Calculated properties

formula, space group, functional, result
triclinic C18H5F5, No. 2, r2SCAN+rVV10 shifted to the HSE06 gap, refractive index at 589 nm in a direction 27° from the a axis 1.54; refractive index at 37° from [001] at a wavelength of 589 nm 1.81; refractive index at 589 nm in a direction 37° from the b axis 3.69
monoclinic C8H20F4O4Te, No. 4, r2SCAN+rVV10 shifted to the HSE06 gap, refractive index n_b at 589 nm 1.55; refractive index at 589 nm in a direction 8° from the a axis 1.56; refractive index n for 589 nm light polarised almost normal to the a–b plane 1.58
rhombohedral OsCeP2, No. 166, r2SCAN shifted to the HSE06 gap, RI at 589 nm (polarization ⊥ c) 4.63; c-axis refractive index at 589 nm 4.15
monoclinic EuCa3N2I2, No. 6, r2SCAN shifted to the HSE06 gap, refractive index at 589 nm in a direction 15° from the a axis 2.49; refractive index at 31° from [001] at a wavelength of 589 nm 2.57; refractive index n_b at 589 nm 2.65
tetragonal NbNdNaKO5, No. 129, r2SCAN shifted to the HSE06 gap, RI at 589 nm (polarization ⊥ c) 1.91; c-axis refractive index at 589 nm 1.89
triclinic C26H30N8NiS4, No. 2, r2SCAN+rVV10 shifted to the HSE06 gap, refractive index at 46° from [001] at a wavelength of 589 nm 1.69; refractive index at 589 nm in a direction 34° from the b axis 2.09; refractive index at 48° from [001] at a wavelength of 589 nm 2.23
CaPb2SnSe4, P2/m, r2SCAN+rVV10 shifted to the HSE06 gap, refractive index n_b at 589 nm 4.22; refractive index at 589 nm in a direction 48° from the a axis 4.28; refractive index at 29° from [001] at a wavelength of 589 nm 4.56
orthorhombic NpMgO4, No. 65, r2SCAN shifted to the HSE06 gap, refractive index along the a axis at 589 nm 2.26; refractive index n_b at 589 nm 1.94; c-axis refractive index at 589 nm 2.33
monoclinic AsP3, No. 6, r2SCAN+rVV10 shifted to the HSE06 gap, refractive index at 11° from [001] at a wavelength of 589 nm 3.28; refractive index at 589 nm in a direction 23° from the a axis 3.89; refractive index n_b at 589 nm 3.91
triclinic C32H34N2O2S2, No. 2, r2SCAN+rVV10 shifted to the HSE06 gap, refractive index at 30° from [001] at a wavelength of 589 nm 1.42; refractive index at 589 nm in a direction 45° from the a axis 1.60; refractive index at 589 nm in a direction 36° from the b axis 2.22
monoclinic TcO3F (pertechnetyl fluoride), No. 14, r2SCAN+rVV10 shifted to the HSE06 gap, refractive index at 589 nm in a direction 38° from the a axis 2.10; refractive index n_b at 589 nm 2.35; refractive index at 42° from [001] at a wavelength of 589 nm 2.50
orthorhombic Mg(OH)F (magnesium hydroxyfluoride), No. 19, r2SCAN shifted to the HSE06 gap, refractive index along the a axis at 589 nm 1.49; refractive index n_b at 589 nm 1.49; c-axis refractive index at 589 nm 1.48
Cs4CuAgAs2, C2/m, r2SCAN+rVV10 shifted to the HSE06 gap, refractive index n_b at 589 nm 2.62; refractive index at 589 nm in a direction 45° from the a axis 3.35; refractive index at 43° from [001] at a wavelength of 589 nm 3.55
monoclinic Cr2CoBaO8, No. 12, r2SCAN+U shifted to the HSE06 gap, refractive index at 589 nm normal to the ab plane 2.18; refractive index n_b at 589 nm 2.27; refractive index along the a axis at 589 nm 2.28
monoclinic USe2Cl2, No. 12, r2SCAN+rVV10 shifted to the HSE06 gap, refractive index at 41° from [001] at a wavelength of 589 nm 2.49; refractive index n_b at 589 nm 2.74; refractive index at 589 nm in a direction 19° from the a axis 2.79
Ba2YWO6, P42/m, r2SCAN+U shifted to the HSE06 gap, RI at 589 nm (polarization ⊥ c) 2.02; c-axis refractive index at 589 nm 1.78
Li2UBr6, C2/m, r2SCAN+U shifted to the HSE06 gap, refractive index along the a axis at 589 nm 1.86; refractive index n_b at 589 nm 1.91; refractive index at 589 nm normal to the ab plane 1.92
Ca3In2Sb4, Pnnm, r2SCAN+rVV10 shifted to the HSE06 gap, refractive index along the a axis at 589 nm 4.64; refractive index n_b at 589 nm 4.59; c-axis refractive index at 589 nm 4.24
tetragonal TlK4Br5, No. 87, r2SCAN shifted to the HSE06 gap + SOC, RI at 589 nm (polarization ⊥ c) 1.78; c-axis refractive index at 589 nm 1.83
Ag2SnSeS2, Cmc21, r2SCAN+rVV10 shifted to the HSE06 gap, refractive index along the a axis at 589 nm 3.13; refractive index n_b at 589 nm 2.93; c-axis refractive index at 589 nm 2.91
SrH2, P63/mmc, r2SCAN shifted to the HSE06 gap, RI at 589 nm (polarization ⊥ c) 2.12; c-axis refractive index at 589 nm 2.04
monoclinic PaY2Na2S6, No. 12, r2SCAN+rVV10 shifted to the HSE06 gap, refractive index n for 589 nm light polarised almost normal to the a–b plane 2.16; refractive index at 589 nm in a direction 5° from the a axis 2.64; refractive index n_b at 589 nm 2.66
rhombohedral PuLa3Cs4S8, No. 166, r2SCAN+rVV10 shifted to the HSE06 gap, RI at 589 nm (polarization ⊥ c) 2.19; c-axis refractive index at 589 nm 2.08
monoclinic Ho(C2O4)F·4H2O, No. 15, r2SCAN+rVV10 shifted to the HSE06 gap, refractive index at 30° from [001] at a wavelength of 589 nm 1.46; refractive index n_b at 589 nm 1.53; refractive index at 589 nm in a direction 12° from the a axis 1.55